Task: estimate the GGA-PBE result for CrMnSi₂ [No. 4].
Answer: magnetic moment per atom 0.53 μ_B/atom

Task: estimate the GGA-PBE result for CdMnTe₂ [No. 47].
Answer: magnetic moment per atom 0.00 μ_B/atom

Task: estimate the GGA-PBEsol result for NiPd [No. 187].
Answer: magnetic moment per atom 0.51 μ_B/atom

Task: estimate the DFT-LDA result for Pt7FeNi8 [Fmmm].
Answer: magnetic moment per atom 0.60 μ_B/atom

Q: What does GGA-PBEsol give for RbCeOSe [No. 25] ((001) biaxial strain, ε = +1.2%)?
A: The magnetic moment per atom is 0.25 μ_B/atom.

Task: estimate the GGA-PBE result for MnPtNi₆ [No. 123].
Answer: magnetic moment per atom 0.91 μ_B/atom

Q: What does GGA-PBEsol give for HfVO4 [Cmmm] (at 4 GPa)?
A: The magnetic moment per atom is 0.17 μ_B/atom.

Q: What does r²SCAN give for RbFeVF₆ [No. 74]?
A: The magnetic moment per atom is 0.00 μ_B/atom.

Task: estimate the GGA-PBEsol result for RuCo5 [Amm2].
Answer: magnetic moment per atom 1.12 μ_B/atom

Task: estimate the vdW-DF-cx result for CdI2-type CoO₂.
Answer: magnetic moment per atom 0.22 μ_B/atom

Q: What does GGA-PBEsol give for Mn₄N [No. 221] ((111) biaxial strain, ε = +2.4%) (remark: doubtful)?
A: The magnetic moment per atom is 0.28 μ_B/atom.
Experiment gives unstrained Mn4N (Pm-3m) a saturation moment per atom of 0.234 μB (4.2 K, ferromagnetic component, neutron diffraction).

Task: estimate the GGA-PBE result for Ni₃SO₆ [No. 146] (remark: not the ground state).
Answer: magnetic moment per atom 0.60 μ_B/atom

Q: What does HSE03 give for Ce₂NbVO₈ [No. 82]?
A: The magnetic moment per atom is 0.17 μ_B/atom.

Task: estimate the WC result for MgMn [Pm-3m] (remark: not the ground state).
Answer: magnetic moment per atom 1.48 μ_B/atom

Task: estimate the r²SCAN result for MnCuSb [F-43m] (on the lattice of MnPtSb).
Answer: magnetic moment per atom 1.60 μ_B/atom

Q: What does r²SCAN give for Rb₂FeV₂O₇ [No. 113]?
A: The magnetic moment per atom is 0.33 μ_B/atom.

Q: What does GGA-PBEsol give for LiMnSeTe [No. 8] (+3% [100] uniaxial strain, lateral dimensions fixed)?
A: The magnetic moment per atom is 0.00 μ_B/atom.

Task: estimate the GGA-PBEsol result for an atomically thin sheet of CoBrCl.
Answer: magnetic moment per atom 1.00 μ_B/atom

Task: estimate the GGA-PBEsol result for CrNbS4 [Cmmm].
Answer: magnetic moment per atom 0.41 μ_B/atom

Task: estimate the GGA-PBE result for CrNbO₄ [No. 63] (using the CrVO₄ cell parameters).
Answer: magnetic moment per atom 0.50 μ_B/atom

Q: What does r²SCAN give for Ba₅Fe₂SbO₁₀ [No. 139]?
A: The magnetic moment per atom is 0.00 μ_B/atom.

Task: estimate the GGA-PBE result for TiVO₃ [No. 148] (remark: not the ground state).
Answer: magnetic moment per atom 0.26 μ_B/atom

Q: What does PBE+U give for Na₂Ni₂Si₂O₇ [No. 40]?
A: The magnetic moment per atom is 0.31 μ_B/atom.

Task: estimate the GGA-PBE result for DyCo₂SnGe [No. 107].
Answer: magnetic moment per atom 0.96 μ_B/atom